DFT results

low quartz (silica), gallium interstitial (Ga_i), ground-state configuration along the migration path by hybrid DFT (HSE06) (remark: a rival form or path lies close; not checked against measurements) -> V_rel (q = +3, EF = VBM) -5.5 Å³, relaxation volume for q = +3, EF at the CBM 45.0 Å³
monoclinic hafnium oxide, fluorine–titanium defect pair (FO–TiHf), lowest-energy configuration for each charge state by hybrid DFT (HSE06) (remark: not checked against measurements) -> V_rel (q = +1, EF = VBM) -4.9 Å³, relaxation volume for q = +1, EF at the CBM -4.9 Å³, strain derivative of the defect formation energy, dE_f/dε, for biaxial tension in the (001) plane, q = +1, EF at the VBM 116 meV/%, first derivative of the defect formation energy with respect to tensile strain, [100] uniaxial stress, q = +1, Fermi level pinned at the top of the valence band 54 meV/%
bixbyite indium oxide in Ia-3, no. 206, hydrogen–oxygen defect pair (H_i–O_i), lowest-energy configuration for each charge state by DFT (r2SCAN) (remark: not checked against measurements) -> V_rel (q = +1, EF = VBM) 11.6 Å³, relaxation volume for q = +1, EF at the CBM 17.0 Å³, minimum dE_f/dε over defect orientations for biaxial tensile strain in the (001) plane, q = +1, EF at the VBM -168 meV/%, max. slope of formation energy vs. (001) biaxial tensile strain across orientational variants of the defect, q = +1, EF = VBM -70 meV/%, rate of change of the formation energy with uniaxial-stress tensile strain along [110], q = +1, Fermi energy at the valence band edge, lowest value over orientations -65 meV/%, max ∂E_form/∂ε for [110] uniaxial stress, tension positive, maximum taken over orientations, charge state q = +1, εF = VBM -21 meV/%
aluminum (Al) in Fm-3m, no. 225, substitutional tungsten atom (WAl) by DFT (r2SCAN) (remark: the same calculation in PBEsol missed its lab check) -> V_rel -3.0 Å³, slope of the defect formation energy versus biaxial strain in the (111) plane (tensile positive) 20 meV/%, formation energy change per unit tensile strain under [100] uniaxial stress 6 meV/%
β-gallium oxide in C2/m, no. 12, substitutional arsenic on the oxygen site (AsO), lowest-energy configuration for each charge state by DFT (r2SCAN) (remark: not checked against measurements) -> V_rel (q = -1, EF = VBM) 18.9 Å³, relaxation volume for q = -1, EF at the CBM 11.7 Å³, strain derivative of the defect formation energy, dE_f/dε, for biaxial tension in the (001) plane, q = -1, EF at the VBM -175 meV/%, first derivative of the defect formation energy with respect to tensile strain, [100] uniaxial stress, q = -1, Fermi level pinned at the top of the valence band -17 meV/%
silicon-I, tin–nitrogen defect pair (Sn_Si–N_i), lowest-energy configuration for each charge state by DFT (r2SCAN) -> V_rel (q = 0) 16.4 Å³, (dE_f/dε_∥)_min over orientations, (001) biaxial strain, tension positive, q = 0 -213 meV/%, maximum dE_f/dε over defect orientations for biaxial tensile strain in the (001) plane, charge state 0 49 meV/%, minimum ∂E_form/∂ε over orientations, uniaxial tension along [110] with lateral relaxation, charge state 0 -108 meV/%, highest slope of formation energy vs. tensile strain among defect orientations, uniaxial stress along [110], charge 0 89 meV/%
hcp ruthenium in P63/mmc, no. 194, magnesium–vacancy pair (MgRu–VRu), ground-state configuration along the migration path by DFT (r2SCAN) (remark: a rival form or path lies close; the same calculation in PBEsol missed its lab check) -> V_rel -1.3 Å³
ruthenium aluminide (RuAl) in Pm-3m, no. 221, native ruthenium interstitial (Ru_i), two Ru atoms sharing one Ru site, pair axis roughly ∥ ⟨010⟩ by DFT (r2SCAN) -> relaxation volume in a 108-site supercell 26.3 Å³, Bader charge on the interstitial Ru atom -1.39 e
beta-Si3N4 in P63/m, interstitial Ta, in its lowest form at each charge by DFT (r2SCAN) (remark: not checked against measurements) -> V_rel (q = +1, EF = VBM) 4.0 Å³, relaxation volume for q = +1, EF at the CBM 6.3 Å³
diamond-cubic germanium, fluorine interstitial (F_i), lowest-energy configuration for each charge state by hybrid DFT (HSE06) -> V_rel (q = +1, EF = VBM) 18.6 Å³, relaxation volume for q = +1, EF at the CBM 26.8 Å³, minimum dE_f/dε over defect orientations for biaxial tensile strain in the (001) plane, q = +1, EF at the VBM -110 meV/%, max. slope of formation energy vs. (001) biaxial tensile strain across orientational variants of the defect, q = +1, EF = VBM -109 meV/%, rate of change of the formation energy with uniaxial-stress tensile strain along [110], q = +1, Fermi energy at the valence band edge, lowest value over orientations -92 meV/%, max ∂E_form/∂ε for [110] uniaxial stress, tension positive, maximum taken over orientations, charge state q = +1, εF = VBM -15 meV/%
α-alumina, substitutional nitrogen on the oxygen site (NO), lowest-energy configuration for each charge state by DFT (r2SCAN) (remark: not checked against measurements) -> V_rel (q = 0) 2.3 Å³
HZO (HfZrO4) in Pc, no. 7, hafnium–oxygen divacancy (VHf–VO), ordered phase of the alloy, minimum-energy defect configuration at each q by DFT (r2SCAN) (remark: not checked against measurements) -> V_rel (q = -2, EF = VBM) 5.9 Å³, relaxation volume for q = -2, EF at the CBM 1.7 Å³, strain derivative of the defect formation energy, dE_f/dε, for biaxial tension in the (001) plane, q = -2, EF at the VBM -1 meV/%, first derivative of the defect formation energy with respect to tensile strain, [100] uniaxial stress, q = -2, Fermi level pinned at the top of the valence band 25 meV/%